Calculations on gaseous Zr(NHMe)(OMe)3 (name: trimethoxo(methylamido)zirconium) with binary-encounter-Bethe (BEB) theory on Hartree-Fock orbitals with an ωB97M-V threshold (remark: not checked against measurements; Hartree-Fock's electronic state may differ from DFT's) yield a peak total electron-impact ionization cross section of 22.1 Å² and an electron energy at the peak of the ionization cross section of 83 eV. Calculations on gaseous Rh(C5Me5)(CO) (name: carbonyl(pentamethylcyclopentadienyl)rhodium) with binary-encounter-Bethe (BEB) theory on Hartree-Fock orbitals with an ωB97M-V threshold (remark: not checked against measurements; Hartree-Fock's electronic state may differ from DFT's; a ground state's spin is unsure) yield a peak total electron-impact ionization cross section of 32.0 Å² and an electron energy at the peak of the ionization cross section of 77 eV. Calculations on gaseous NiCl2(py) (name: dichloro(pyridine)nickel) with binary-encounter-Bethe (BEB) theory on Hartree-Fock orbitals with an ωB97M-V threshold (remark: not checked against measurements; Hartree-Fock's electronic state may differ from DFT's) yield a peak total electron-impact ionization cross section of 19.9 Å² and an electron energy at the peak of the ionization cross section of 78 eV. With binary-encounter-Bethe (BEB) theory on Hartree-Fock orbitals with an ωB97M-V threshold, we obtain for gaseous GaMe2(SH) (name: dimethyl(sulfanyl)gallium) (remark: not checked against measurements) a peak total electron-impact ionization cross section of 12.8 Å² and an electron energy at the peak of the ionization cross section of 70 eV.